Computed values

| formula | case | functional | remark | result |
|---|---|---|---|---|
| otherwise H-covered Si(001)-2×1, with its top three layers of Ge | reaction Cl* + H* → HCl(g) (recombinative desorption) at the two atoms of one dimer (Ge-Cl and Ge-H), 2.36 nm² surface cell | transition-state theory on rev-vdW-DF2//r2SCAN+rVV10 | r2SCAN+rVV10 missed its lab check on barriers; the products lie above the transition state | log10 of the rate coefficient for crossing the barrier, in s⁻¹, at 400 °C 2.2; log10 of the rate coefficient for crossing the barrier, in s⁻¹, at 600 °C 4.8; log10 of the rate coefficient for crossing the barrier, in s⁻¹, at 800 °C 6.3; log10 of the rate coefficient for crossing the barrier, in s⁻¹, at 1000 °C 7.4 |
| Ru adatom on free-standing monolayer 2H-MoTe2 | - | rev-vdW-DF2 | the same atoms are lower as another defect; not checked against measurements | neutral formation energy referenced to hcp Ru 4.13 eV |